Simulation summary

Within r2SCAN ΔSCF on r2SCAN+rVV10 geometries, a surface Mo atom (bonded to 10 Mo, and to Ge of the adsorbate; level with the adsorbate-free surface's top heavy atom) beside reacted GeCl4 (split into Ge (on Mo) and 4 × Cl (on Mo)) on clean (110) surface of molybdenum (surface concentration Γ = 0.89 nm⁻²) (remark: its lab check passed, but had no case like this; other products may be lower) is found to have a binding energy of the Mo 3d5/2 photoemission line (zero at the Fermi level, calibrated using one measured line) of 227.63 eV, a Mo 3d5/2 binding energy shift relative to the substrate peak of -0.27 eV, an initial-state term of ΔEB(Mo 3d5/2) relative to the substrate line of -0.25 eV and a ΔBE_final(Mo 3d5/2) vs. substrate peak of -0.02 eV.